Computed values

Within rev-vdW-DF2 on r2SCAN+rVV10 geometries, the reaction Si-O + H2O → Si-OH + H-O of one molecule with one Si-O bond in low-density amorphous form of SiO2 (at one 1.63 Å bond picked for a low transition state and for a low product, with the attacked Si bonded to 4 O, and the leaving O to 2 Si at an angle of 160° to the bond) (remark: barely checked against measurements; the glass is a bond-switching model; probably about 0.2 eV too low, to judge by coupled cluster on molecules) is found to have an energy of the transition state with respect to the separated reactants (free molecule and glass) of 0.49 eV and a transition-state energy above the molecule's lowest state beside the bond of 0.99 eV.

Within rev-vdW-DF2//r2SCAN+rVV10, the reaction [C4H4N]* + Mo(CO)6 → [C4H4N]Mo(CO)5* + CO at a full inhibitor layer of pyrrole (bound by pyrrole → C4H4N* + ½ H2; 4.7 per nm²), less one molecule per cell, on clean W(110) (1.48 nm² cell) (remark: not checked against measurements; from a constrained structure, not a true saddle) is found to have a transition-state energy relative to the separated reactants of 2.74 eV and a surface reaction barrier starting from the adsorbed state of 3.48 eV.

The reaction [C4H9O3P]H* + MoF6 → [C4H9O3P]MoF5* + HF at a full inhibitor layer of butylphosphonic acid (bound by BuPO3H2 + OH* → PC4H10O3* + H2O; 5.4 per nm²), less one molecule per cell, on amorphous Al2O3 surface with an OH density of 7.2 nm⁻² (1.11 nm² cell) was studied in r2SCAN+rVV10 (remark: not checked against measurements; from a constrained structure, not a true saddle; one patch of a glass that a learned potential made; the reference layer relaxed to a lower form; the slab has a lower form), where its transition-state energy relative to the separated reactants equals -0.33 eV and its surface reaction barrier starting from the adsorbed state equals 0.64 eV.

The reaction O-H* + HfCp2Me2 → O-Hf(C5H5)Me2* + CpH (HfCp2Me2 = bis(cyclopentadienyl)dimethylhafnium) at a full inhibitor layer of (dimethylamino)trimethylsilane (bound by SiMe3(NMe2) + H* → SiC3H9* + C2H7N; 2.5 per nm²), less one molecule per cell, on amorphous HfO2 surface with an OH density of 6.7 nm⁻² (1.19 nm² cell) was studied in optB88-vdW//r2SCAN+rVV10 (remark: not checked against measurements; from a constrained structure, not a true saddle; one patch of a glass that a learned potential made), where its transition-state energy relative to the separated reactants equals 1.06 eV, its surface reaction barrier starting from the adsorbed state equals 2.34 eV and its increase in TS energy caused by the inhibitor, relative to the uninhibited surface, each at its best site equals 1.15 eV.

The reaction N-H* + HfCl4 → N-HfCl3* + HCl at a full inhibitor layer of butyltrihydroxysilane (bound by Si(nBu)(OH)3 + NH2* → SiC4H11O3* + NH3; 3.4 per nm²), less one molecule per cell, on a-Si3N4 with 4.3 NH2/nm² and 4.3 NH/nm² (1.16 nm² cell) was studied in HSE06-D3(BJ)//r2SCAN+rVV10 (remark: not checked against measurements; an unconfirmed saddle; its edge-sharing tetrahedra may be unusually reactive; one patch of a glass that a learned potential made; the reference layer relaxed to a lower form; the slab has a lower form), where its transition-state energy relative to the separated reactants equals -0.04 eV, its surface reaction barrier starting from the adsorbed state equals 1.85 eV and its increase in TS energy caused by the inhibitor, relative to the uninhibited surface, each at its best site equals 1.46 eV.

Within r2SCAN+rVV10, the reaction MoOF4 → MoOF3* + F* at a full inhibitor layer of aniline (bound by aniline → C6H6N* + ½ H2; 4.5 per nm²), less one molecule per cell, on bare TiN(100) (1.78 nm² cell) (remark: not checked against measurements; from a constrained structure, not a true saddle) is found to have a transition-state energy relative to the separated reactants of -3.59 eV, a surface reaction barrier starting from the adsorbed state of 0.18 eV and an increase in TS energy caused by the inhibitor, relative to the uninhibited surface, each at its best site of 0.46 eV.

The reaction [C5H9O2]* + HfCl4 → Cl* + [C5H9O2]HfCl3* at a full inhibitor layer of pivalic acid (bound by tBuCOOH → C5H9O2* + ½ H2; 3.8 per nm²) on clean Ru(0001) (1.57 nm² cell) was studied in r2SCAN+rVV10 (remark: not checked against measurements; the top may be a constrained point on the way into the layer), where its transition-state energy relative to the separated reactants equals 0.43 eV.

The reaction WF6 → WF5* + F* on clean Mo(110) (1.12 nm² cell) was studied in optB88-vdW//r2SCAN+rVV10 (remark: r2SCAN+rVV10 missed its lab check on barriers; a higher saddle may lie on the way; a lower path may exist), where its transition-state energy relative to the separated reactants equals -1.77 eV.